First-principles data

Crystal & Symmetry & Case & Method & DOS within ~0.4 eV of E$_{F}$ [states/eV per atom] \\
\hline
Ti$_{2}$WSi$_{2}$ & #127 & - & MGGAC & 0.394 \\
W2Ru3Ir3 & Pm & Ag substituting for Ir (site 3 of 3), 1 in 12 & HSE06 & 0.312 \\